Calculated properties

At the r2SCAN level, zirconium nitride (ZrN) (No. 194) (+0.5% uniaxial strain along [0001]) (remark: without LO-TO splitting) shows a highest Γ-point phonon frequency of 461 cm-1.
According to PBE+D3(BJ), CaCdZn6S8 (P-42m) (remark: without LO-TO splitting) has a highest Γ-point phonon frequency of 355 cm-1.